DFT results

HSE06 on r²SCAN geometries run on a-In–Ga–Zn–O with cation ratio In:Ga:Zn = 1:1:2, O atom (bonded to 1 In, 1 Ga and 1 Zn; 1.99 Å from the defect) at interstitial H (charge -1; as a hydroxyl; nearest metals Zn at 2.4 Å, Zn at 2.4 Å, Zn at 2.5 Å, Zn at 2.8 Å and In at 2.9 Å) (remark: such values missed their lab check; a learned potential made the glass; it may ionize in a larger cell; metals trap two of the electrons, and in HSE06 such forms are almost never as stable as charge +1; includes a lasting rearrangement of the glass) finished: quadrupole coupling C_Q of ¹⁷O = 4.83 MHz